DFT results

ZnBeGe2N4 (space group I-4), Zn vacancy; hybrid DFT (HSE06); (3+/4+) level relative to the valence band maximum 0.04 eV; (3+/4+) level's depth below the conduction band minimum 3.79 eV; (2+/3+) level relative to the valence band maximum 0.10 eV; (2+/3+) level's depth below the conduction band minimum 3.72 eV; (0/2+) level relative to the valence band maximum 0.52 eV; (0/2+) level's depth below the conduction band minimum 3.31 eV
Si, diffusion of interstitial Ti, q=+1, unpaired electrons: 3; hybrid DFT (HSE06); Em (3D) 1.93 eV
BaSiN2 (space group Cmce), (021) surface, ending in SiN2 over Ba, from the bulk band edges; hybrid DFT (HSE06); conduction band minimum below the vacuum level 0.19 eV
V4SiSb2 (space group I4/mcm), (110) surface, ending in half a plane of Sb over 2 V; DFT (r2SCAN); scalar surface stress ½ Tr f (positive if tensile) 1.7 N/m
rocksalt BaSe, La incorporated on the Ba sublattice (La_Ba), at the defect's most favorable μ limit; r²SCAN+rVV10 with HSE06 band edges; ΔEf(q = +1) with the Fermi energy at the VBM -2.40 eV; ΔEf(q = 0) with the Fermi energy at the VBM 0.37 eV
Sr2LuIrO6 (space group P21/c), (10-1) surface, ending in O over O and O; DFT (r2SCAN); local magnetic moment of the topmost Ir atoms 0.73 μ_B
BiOS (space group I4/mmm), (112) surface, ending in Bi over S; r²SCAN+rVV10; ESS − EV (filled surface states) 0.10 eV; scalar surface stress ½ Tr f (positive if tensile) -0.8 N/m
scheelite GeHfO4, Cl incorporated on the O sublattice (Cl_O); r²SCAN with HSE06 band edges; emission FWHM at room temperature for hole capture in charge state -1 0.84 eV